First-principles data

Ru (#194), vacancy-mediated jump of one Ni solute atom into an adjacent vacant Ru site, 2.7 Å jump with fractional vector 1, 1, 0 | RPBE (remark: not checked against measurements) | forward hop barrier 1.41 eV
Au (Fm-3m), jump of one solute Ti atom into a neighboring Au vacancy, 2.92 Å jump with fractional vector 0, 0.5, 0.5 | DFT (r2SCAN) (remark: not checked against measurements; sensitive to the k-points; not relaxed in its magnetic state) | forward hop barrier 0.80 eV
Cu (#225), vacancy-mediated jump of one Zr solute atom into an adjacent vacant Cu site, 2.53 Å jump with fractional vector 0, 0.5, 0.5 | DFT-PBEsol (remark: not checked against measurements; may depend on the cell's size) | forward hop barrier 0.11 eV
Al (#225), vacancy-mediated jump of one In solute atom into an adjacent vacant Al site, 2.83 Å jump with fractional vector 0, 0.5, 0.5 | DFT-PBEsol (remark: not checked against measurements) | forward hop barrier 0.29 eV
Ir (#225), vacancy-mediated jump of one Ag solute atom into an adjacent vacant Ir site, 2.72 Å jump with fractional vector 0, 0.5, 0.5 | RPBE (remark: not checked against measurements) | forward hop barrier 0.96 eV
W (#229), vacancy-mediated jump of one Ge solute atom into an adjacent vacant W site, 2.74 Å jump with fractional vector 0.5, 0.5, 0.5 | DFT-PBEsol (remark: not checked against measurements) | forward hop barrier 0.15 eV
Mo (#229), vacancy-mediated jump of one Ta solute atom into an adjacent vacant Mo site, 2.73 Å jump with fractional vector 0.5, 0.5, 0.5 | DFT (r2SCAN) (remark: not checked against measurements) | forward hop barrier 1.42 eV